Simulation summary

[r²SCAN + one-dimensional multiphonon theory with HSE06 coupling] HfZrO4 (Pc), interstitial O, net spin 0 μB at charge 0 and 1 μB at charge -1 (remark: a lower electronic state was found; one charge is never the lowest (negative U); from an extrapolated curve; such values missed their lab check badly, and real capture can be far faster): σ_n(T = 300 K) for direct multiphonon capture of an electron at a defect of charge 0 = 4.5e-17 cm²
[HSE06 + one-dimensional multiphonon theory] α-quartz SiO₂ (P3₂21, no. 154), interstitial F (Fᵢ), M_tot = 1 μ_B at q = 0, M_tot = 0 μ_B at q = -1 (remark: near or past the s-wave limit, so it only shows fast capture; depends on where the coupling is taken; such values missed their lab check badly, and real capture can be far faster): σ_p (direct multiphonon, 300 K, q = -1) = 2.2e-14 cm², σ_p (direct multiphonon, 150 K, q = -1) = 3.8e-14 cm², σ_p (direct multiphonon, 450 K, q = -1) = 1.9e-14 cm², hole capture coefficient C_p at 300 K by direct multiphonon capture, initial charge state -1 = 1.3e-07 cm³/s, E_a of the hole-capture cross-section σ_p(T) around 300 K (initial charge state q = -1) = -0.02 eV
[HISS + one-dimensional multiphonon theory with HSE06 coupling] quartz-type GeO₂, Mg substituting for Ge (Mg_Ge), net moment 4 μB in the +2 state and 3 μB in the +1 state, metastable atomic configuration in the +2 and +1 states (remark: the same atoms are lower as another defect; the repulsion is overstated; such values missed their lab check badly, and real capture can be far faster): σ_p (direct multiphonon, 300 K, q = +1) = 1.6e-24 cm²
[HISS + one-dimensional multiphonon theory with HSE06 coupling] InGaZnO₄ (P2/m, no. 10), missing Zn atom neighboring Sn substituting for Ga (V_Zn–Sn_Ga), cation-ordered cell, M = 1 μB at charge 0, M = 0 μB at charge -1 (remark: one charge is never the lowest (negative U); such values missed their lab check badly, and real capture can be far faster): σ_n(T = 300 K) for direct multiphonon capture of an electron at a defect of charge 0 = 8.2e-19 cm²
[HISS + one-dimensional multiphonon theory with HSE06 coupling] m-ZrO₂, vanadium substituting for Zr, M_tot = 0 μ_B at q = +1, M_tot = 1 μ_B at q = 0 (remark: the host also self-traps holes; depends on where the coupling is taken; such values missed their lab check badly, and real capture can be far faster): σ_p (direct multiphonon, 300 K, q = 0) = 3.8e-16 cm²
[HSE06 + one-dimensional multiphonon theory] tetragonal SrTiO₃ (I4/mcm, no. 140), Cu substituting for Ti (Cu_Ti), M_tot = 2 μ_B at q = -1, M_tot = 1 μ_B at q = -2 (remark: depends on the cell's size; may include a distortion of the host itself; from an extrapolated curve; depends on where the coupling is taken; such values missed their lab check badly, and real capture can be far faster): σ_n(T = 300 K) for direct multiphonon capture of an electron at a defect of charge -1 = 1.6e-18 cm², σ_n(T = 150 K) for direct multiphonon capture of an electron at a defect of charge -1 = 5.8e-19 cm², σ_n(T = 450 K) for direct multiphonon capture of an electron at a defect of charge -1 = 4.7e-18 cm², C_n (300 K, direct multiphonon capture, defect charge q = -1 before capture) = 1.9e-11 cm³/s, apparent activation energy for thermally activated electron capture, from σ_n(T) near 300 K, capture at charge -1 = 0.06 eV
[HSE06 + one-dimensional multiphonon theory] bixbyite In2O3 (Ia-3), Ag on In's site, on the In site with 6 O neighbours at a mean 2.18 Å, net spin 1 μB at charge +1 and 0 μB at charge 0, in a metastable form at charge 0 (remark: a lower electronic state was found; the host also self-traps holes; from an extrapolated curve; such values missed their lab check badly, and real capture can be far faster): σ_p (direct multiphonon, 300 K, q = 0) = 2.4e-15 cm², σ_p (direct multiphonon, 150 K, q = 0) = 2.9e-15 cm², σ_p (direct multiphonon, 450 K, q = 0) = 2.2e-15 cm², hole capture coefficient C_p at 300 K by direct multiphonon capture, initial charge state 0 = 1.3e-08 cm³/s, E_a of the hole-capture cross-section σ_p(T) around 300 K (initial charge state q = 0) = -0.01 eV
[DD-r²SCAN + one-dimensional multiphonon theory with HSE06 coupling] anatase (TiO₂), Sc substituting for Ti (Sc_Ti), M_tot = 1 μ_B at q = 0, M_tot = 0 μ_B at q = -1 (remark: the same atoms are lower as another defect; other routes probably dominate; such values missed their lab check badly, and real capture can be far faster): σ_n(T = 300 K) for direct multiphonon capture of an electron at a defect of charge 0 = 1.3e-23 cm²
[HSE06 + one-dimensional multiphonon theory] 4H-SiC, Mg substituting for Si neighboring B substituting for C (Mg_Si–B_C), quasi-cubic (k) C and Si sites, total magnetic moment 0 μ_B for q = -1 and 1 μ_B for q = -2, metastable configuration for q = -1 (remark: other routes probably dominate; such values missed their lab check badly, and real capture can be far faster): σ_n(T = 300 K) for direct multiphonon capture of an electron at a defect of charge -1 = 5.7e-20 cm², σ_n(T = 150 K) for direct multiphonon capture of an electron at a defect of charge -1 = 1.1e-20 cm², σ_n(T = 450 K) for direct multiphonon capture of an electron at a defect of charge -1 = 1.9e-19 cm², C_n (300 K, direct multiphonon capture, defect charge q = -1 before capture) = 1.1e-12 cm³/s, apparent activation energy for thermally activated electron capture, from σ_n(T) near 300 K, capture at charge -1 = 0.07 eV
[DD-r²SCAN + one-dimensional multiphonon theory with HSE06 coupling] diamond-cubic Ge, substitutional N dopant neighboring a substitutional B dopant (N_Ge–B_Ge), M_tot = 2 μ_B at q = -2, M_tot = 1 μ_B at q = -3 (remark: one charge is never the lowest (negative U); the spin is unsure; it has rearranged away from the named sites; the pair isn't bound at some charges; the carrier changes its orbital on the way; such values missed their lab check badly, and real capture can be far faster): σ_n(T = 300 K) for direct multiphonon capture of an electron at a defect of charge -2 = 3.5e-16 cm²
[HSE06 + one-dimensional multiphonon theory] c-Si, substitutional N dopant neighboring a substitutional Au dopant (N_Si–Au_Si), M_tot = 2 μ_B at q = 0, M_tot = 1 μ_B at q = -1 (remark: the spin is unsure; from an extrapolated curve; other routes probably dominate; such values missed their lab check badly, and real capture can be far faster): σ_p (direct multiphonon, 300 K, q = -1) = 1.1e-20 cm², σ_p (direct multiphonon, 150 K, q = -1) = 2.9e-24 cm², σ_p (direct multiphonon, 450 K, q = -1) = 7.4e-19 cm², hole capture coefficient C_p at 300 K by direct multiphonon capture, initial charge state -1 = 1.8e-13 cm³/s, E_a of the hole-capture cross-section σ_p(T) around 300 K (initial charge state q = -1) = 0.29 eV
[DD-r²SCAN + one-dimensional multiphonon theory with HSE06 coupling] wurtzite ZnO (P63mc), Te on O's site, net spin 1 μB at charge +1 and 0 μB at charge 0 (remark: other routes probably dominate; such values missed their lab check badly, and real capture can be far faster): σ_n(T = 300 K) for direct multiphonon capture of an electron at a defect of charge +1 = 9.4e-24 cm²
[HISS + one-dimensional multiphonon theory with HSE06 coupling] cubic Y₂O₃ (Ia-3, no. 206), Fe substituting for Y (Fe_Y), Y sublattice position coordinated by 6 O atoms, mean separation 2.28 Å, total spin magnetization 4 μB (charge state +1), 5 μB (charge state 0) (remark: the host also self-traps holes; such values missed their lab check badly, and real capture can be far faster): σ_p (direct multiphonon, 300 K, q = 0) = 1.5e-15 cm²
[r²SCAN + one-dimensional multiphonon theory with HSE06 coupling] zinc-blende GaP, As substituting for Ga (As_Ga), M_tot = 0 μ_B at q = 0, M_tot = 1 μ_B at q = -1 (remark: the carrier changes its orbital on the way; from an extrapolated curve; such values missed their lab check badly, and real capture can be far faster): σ_n(T = 300 K) for direct multiphonon capture of an electron at a defect of charge 0 = 1.7e-16 cm²
[r²SCAN + one-dimensional multiphonon theory with HSE06 coupling] wurtzite GaN, Mn substituting for Ga neighboring Ca substituting for Ga (Mn_Ga–Ca_Ga), M_tot = 2 μ_B at q = +1, M_tot = 3 μ_B at q = 0 (remark: from an extrapolated curve; other routes probably dominate; such values missed their lab check badly, and real capture can be far faster): σ_n(T = 300 K) for direct multiphonon capture of an electron at a defect of charge +1 = 2e-20 cm²
[HISS + one-dimensional multiphonon theory with HSE06 coupling] beta-Ga₂O₃ (C2/m, no. 12), missing Ga atom neighboring S substituting for O (V_Ga–S_O), Ga site with 4 O neighbours at a mean 1.84 Å and O site with 3 Ga neighbours at a mean 1.87 Å, magnetic moment 0 μ_B at q = +1 and 1 μ_B at q = 0 (remark: one charge is never the lowest (negative U); the same atoms are lower as another defect; a lower electronic state was found; it has rearranged away from the named sites; the host also self-traps holes; such values missed their lab check badly, and real capture can be far faster): σ_p (direct multiphonon, 300 K, q = 0) = 4.9e-20 cm²